Calculated properties

Experimentally, MgO (Fm-3m) has an ionisation energy of 9.1 eV (UPS). With HSE06, we obtain for the (10-10) surface of h-MgO in P63/mmc (15.2 Å film) an ionization potential (IP) of 6.4 eV.
Calculations on a 2D form of tetragonal BiOI in P4/nmm (1 layer) with PBE+D3(BJ) yield an E<sub>vac</sub> − E<sub>CBM</sub> of 4.7 eV.
Calculations on Ga<sub>Ge</sub> (site 1 of 2) in Ge<sub>2</sub>SiN<sub>4</sub> in Cc (1 in 8) with LDA yield a total magnetization of the cell of 1 μB and a largest local magnetic moment (spin contribution) of 0.139 μB.
Calculations on In<sub>Hg</sub> (site 2 of 2) in cadmium mercury sulfide (Cd<sub>2</sub>HgS<sub>3</sub>) in P3m1 (1 in 6) with PBEsol yield a substitution energy E<sub>sub</sub> of -0.4 eV.
With PET-OMat-S+D3(BJ) (machine-learned potential), we obtain for Cs<sub>K</sub> in perovskite MgKF<sub>3</sub> (1 in 7) a substitution energy E<sub>sub</sub> of 0.7 eV.
Calculations on a 2D form of bismuth selenide (Bi<sub>3</sub>Se<sub>4</sub>) in R-3m (2 layers) with r2SCAN+rVV10 (remark: doubtful) yield an energy of cleavage of 0.3 J m⁻².
Calculations on the (11-20) surface of Al2PAs in R3m (9.9 Å film) with PBE0@PBE yield an E<sub>vac</sub> − E<sub>CBM</sub> of 4.2 eV.
With r²SCAN, we obtain for a (010) thin film of platinum nickel silicide (PtNiSi<sub>2</sub>) (about 12 Å thick (on the ordered crystal's own axes), with Co for the outermost Pt) an average DOS within approximately ±0.2 eV of the Fermi level of 0.376 states/eV per atom.
Calculations on a (11-20) slab of indium gallium aluminum arsenide (InGa<sub>2</sub>Al<sub>2</sub>As<sub>5</sub>) in R3m (8.1 Å film) with PBEsol yield an ionization potential (IP) of 5.1 eV.
With PBE, we obtain for the (11-20) surface of Zn2SeTe in P3m1 (8.4 Å film) an E<sub>vac</sub> − E<sub>CBM</sub> of 3.7 eV.
Calculations on WTeMo<sub>2</sub>O<sub>12</sub> in Imm2 with r²SCAN (remark: doubtful: it includes the strain energy of another functional's geometry) yield a ΔH<sub>mix</sub> relative to WMoO<sub>6</sub> (Imma) and TeMoO<sub>6</sub> (Imma) of 1.688 meV atom⁻¹.
With PET-OMat-S (machine-learned potential), we obtain for Cu<sub>Y</sub>[0] in yttrium gold copper antimonide (Y<sub>2</sub>AuCuSb<sub>4</sub>) in P-4m2 (32-atom cell, from the pure elements) an energy of formation of 3.6 eV.
Calculations on AlGa<sub>2</sub>Li<sub>3</sub>S<sub>3</sub>O<sub>3</sub> in P1 with WC (remark: doubtful: the cell and its end members may not have kept one structure) yield a ΔH<sub>mix</sub> relative to Li<sub>3</sub>Ga<sub>2</sub>AlO<sub>6</sub> (C2/m) and Li<sub>3</sub>Ga<sub>2</sub>AlS<sub>6</sub> (C2/m) of 99.67 meV atom⁻¹.
Calculations on Y<sub>2</sub>MgGeSb in Pmc2<sub>1</sub> with PET-MAD-S 1.6 (machine-learned potential) yield a ΔE<sub>f</sub> of -0.9 eV/atom.
With LDA, we obtain for Au<sub>Ag</sub> in Ti<sub>2</sub>Ag intermetallic in I4/mmm (1 in 9) (remark: doubtful) a c of 11.81 Å.
With BLYP, we obtain for a neutral Ba vacancy (14-fold site) in Ba3Sr3GaBiO2 in P-4m2 (30-atom cell) an average DOS within approximately ±0.4 eV of the Fermi level of 0.305 states/eV per atom.
With PBE+D3(BJ), we obtain for V<sub>S</sub>[0] (site 3 of 4) in tungsten molybdenum sulfide (WMoS<sub>4</sub>) in P-3m1 (48-atom cell) an average outward breathing displacement of the defect's nearest neighbours of -0.030 Å and a maximum displacement of a host atom from its unrelaxed position of 0.041 Å.
Calculations on InBAl<sub>8</sub>As<sub>6</sub>Sb<sub>4</sub> in Pm with PET-OMAD-S (machine-learned potential) yield an average volume per atom of 25 Å³ per atom.
With PBEsol, we obtain for V<sub>Ta</sub>[0] in ferroelectric TaLiO<sub>3</sub> in R3c (40-atom cell, from the pure elements) (remark: doubtful: it includes the strain energy of another functional's geometry) an energy of formation of 18.7 eV.
Calculations on the (010) surface of Hf2TaNbC4 in C2/m (4.8 Å film) with r²SCAN yield a work function φ of 3.8 eV.
Calculations on a (11-20) slab of silver gallium oxide (AgGaO<sub>2</sub>) in P3m1 (8.0 Å film) with WC (remark: doubtful: the cells may differ in a second way, such as a distortion that only some of them made, so their differences needn't come from the stated change) yield an E<sub>vac</sub> − E<sub>CBM</sub> of 5.4 eV.
With HSE06+D3(BJ), we obtain for the (010) surface of TlAlPAs in Pm (6.2 Å film) an ionization potential (IP) of 5.5 eV.
Calculations on a (010) slab of lithium hafnium oxide (Li<sub>2</sub>HfO<sub>3</sub>) in C2/c (13.4 Å film) with PBEsol yield an average nearest-neighbor distance of 1.990 Å, a geometric slab thickness excluding atomic radii of 12.22 Å and a shortest interatomic contact of 1.946 Å.
With PBEsol, we obtain for scandium aluminum gallium oxide (Sc<sub>4</sub>Al<sub>3</sub>GaO<sub>12</sub>) in R3 (remark: doubtful) a directionally averaged hole effective mass (harmonic mean) of 1.892 mₑ.